Calculated properties

crystal; space group; system; functional; remark; result; observed
hexagonal WSi2; P6422; -; HSE; -; calculated bandgap 0.5 eV; WSi2 (hexagonal, P6222): band gap 0.4 eV (film, resistivity vs temperature)
lithium iridium osmium oxide Li2IrOsO6; R-3; -; SevenNet-0 (machine-learned potential); -; "arithmetic mean of the Voigt and Reuss shear moduli 51.73 GPa; modulus of elasticity (Hill average) 137.3 GPa; elastic stiffness constant C11 201.3 GPa; elastic stiffness constant C12 87.18 GPa; elastic stiffness constant C13 108.7 GPa; elastic stiffness constant C33 182.2 GPa"; -
In4AlSb4As; Imm2; -; PET-OMat-S (machine-learned potential); -; Debye temperature from elastic wave velocities 206.1 K; -
tungsten oxide WO3; P4/nmm; -3% biaxial strain in the (001) plane; GGA-PBE; -; "energy relative to the unstrained structure 31.62 meV atom⁻¹; mean in-plane stress σ_∥ (positive = tensile) -10.85 GPa"; -
lead titanium oxide PbTiO3; Pm-3m; on the lattice of PbZrO3; GGA-PBEsol; doubtful; conduction-band effective mass 0.75 m₀; -
Ge-IV; -; -1% biaxial strain in the (111) plane; GGA-PBEsol; -; "electronic DOS in a window of about ±0.2 eV centered on the Fermi energy 0.205 states/eV per atom; energy relative to the unstrained structure 1.809 meV atom⁻¹; mean in-plane stress σ_∥ (positive = tensile) -1.341 GPa"; -
Li4SrCS; P-6m2; -; GGA-PBEsol; -; "calculated density 2.188 g/cc; average distance from each atom to its closest neighbor 2.257 Å; a 4.488 Å; c 6.936 Å; mean distance between the Li site and its first-shell neighbors 2.733 Å"; -
Fe4O3F5; Amm2; -; GGA-PBE; -; V/N 11 Å3/atom; -